First-principles data

At the r2SCAN+rVV10 level, trigonal RbKThCl6 (rubidium potassium thorium chloride) (P-31c, No. 163) shows a formation energy of -2.45 eV per atom.

According to r2SCAN meta-GGA, monoclinic Ca3Au2Sn2 intermetallic (C2/m, No. 12) has a ħω_p (intraband, unscreened) of 3.36 eV, an unscreened plasma energy (minimum over polarisation directions) of 2.20 eV, a lowest plasmon energy ħω_pl of 11.65 eV, a fraction of incident sunlight absorbed by an opaque specimen of 49 %, a visible light transmittance of a 10 nm film of 24 % and a hyperbolic spectral bandwidth Δ(ħω) of 0.17 eV.

According to r2SCAN with spin–orbit coupling, monoclinic lanthanum zirconate (C2/m, No. 12) has a band gap Eg including spin-orbit coupling (r2SCAN) of 4.59 eV.

At the r2SCAN+U shifted to the HSE06 gap level, monoclinic nickel aluminate (Cm, No. 8) shows a threshold energy for direct absorption of 1 per micrometer of 4.26 eV, a theoretical absorption onset energy minus bandgap of 0.27 eV, a threshold energy for direct absorption of 10 per micrometer of 5.90 eV, a direct optical absorption coefficient α at λ = 589 nm of 0.00 per μm and a η_max of an ideal 0.5 μm thick solar cell (direct transitions only) of 0.0 %.